r²SCAN+rVV10 gives wurtzite Zn0.67Mg0.33O(0001) sandwiched between short-circuited N-terminated MoN(0001) electrodes (8 cation planes thick, ordered alloy with zigzag chains of the rarer cation, NiAs-type MoN strained to fit the film, abrupt single-domain model, at the interface that the polarization points toward) (remark: not checked against measurements; an electrode reconstructed) a density of atomic contacts across the interface between film-side Mg and electrode-side Mo of 3.7 per nm², a shortest Mg(film)–Mo(electrode) distance of 3.17 Å, an average Mg(film)–Mo(electrode) contact distance of 3.17 Å, a density of atomic contacts across the interface between film-side Zn and electrode-side Mo of 3.7 per nm², a shortest Zn(film)–Mo(electrode) distance of 3.29 Å and an average Zn(film)–Mo(electrode) contact distance of 3.29 Å.